Computed values

Formula & Space group & Theory & Remark & Result \\
\hline
tetragonal HfSiC2 & P-4m2, No. 115 & SevenNet-l3i5 (machine-learned potential) & doubtful: it relaxed to a cell whose proportions differ from the given one's by over 8% & elastic constant C44 31.52 GPa \\
rhombohedral In2Sc3N5 & R-3m, No. 166 & PET-OMAD-S+D3(BJ) (machine-learned potential) & - & elastic constant C44 117.1 GPa \\
rhombohedral AlInCdO4 & R3m, No. 160 & SevenNet-0 (machine-learned potential) & - & elastic constant C44 24.62 GPa; polycrystalline Poisson's ratio ν (Hill average) 0.390; vL (polycrystal) 5.701 km s⁻¹; transverse elastic wave velocity in the polycrystal 2.426 km s⁻¹; Debye temperature (elastic) 349.6 K \\
rhombohedral CrTaC2 & R-3m, No. 166 & MACE-MPA-0 (machine-learned potential) & - & elastic constant C44 161.6 GPa \\